DFT (PBEsol) gives a neutral vacant Al site (VAl) (site 4 of 7) in tetragonal Al11 Nb1 Ti4 [P4mm] (64-atom simulation cell) a density of electronic states g(E) within roughly 0.4 eV on either side of the Fermi level of 0.473 states/eV per atom.
BEEF-vdW gives Ta3Si5C8 [Pm] a density of electronic states g(E) within roughly 0.4 eV on either side of the Fermi level of 0.334 states/eV per atom.
DFT (r2SCAN) predicts that trigonal Cr2 O6 Ti1 [P-31m] has a density of electronic states g(E) within roughly 0.4 eV on either side of the Fermi level of 0.397 states/eV per atom, a spin polarisation in the vicinity of the Fermi level of 100 % and a largest atomic spin magnetic moment of 2.177 μ_B.
DFT (r2SCAN) gives tetragonal Ge1 Mg1 Pt4 Zn2 [P4/mmm] a density of electronic states g(E) within roughly 0.4 eV on either side of the Fermi level of 0.265 states/eV per atom.
r2SCAN+D3(BJ) gives monoclinic In1 Sb2 Te4 [C2/m] a density of electronic states g(E) within roughly 0.4 eV on either side of the Fermi level of 0.363 states/eV per atom.
DFT (PBEsol) predicts that monoclinic Co1 Ni4 O8 [C2/m] (remark: doubtful: two programs disagree under PBEsol) has a density of electronic states g(E) within roughly 0.4 eV on either side of the Fermi level of 0.527 states/eV per atom and a spin polarisation in the vicinity of the Fermi level of -32.30 %.
DFT (r2SCAN) gives a Cd dopant on an In site (CdIn) (site 1 of 2) in tetragonal Ca1 In6 Sn1 [P4/mmm] (1 of 24 replaced) (remark: doubtful) a density of electronic states g(E) within roughly 0.4 eV on either side of the Fermi level of 0.405 states/eV per atom.
DFT (LDA) predicts that W substituting for Ga in D019 Mn3Ga [P63/mmc] (1 in 6) (remark: not the ground state) has a density of electronic states g(E) within roughly 0.4 eV on either side of the Fermi level of 1.265 states/eV per atom, a spin polarisation in the vicinity of the Fermi level of -11.03 %, a cell spin magnetic moment of 51.76 μ_B and a largest atomic spin magnetic moment of 3.003 μ_B.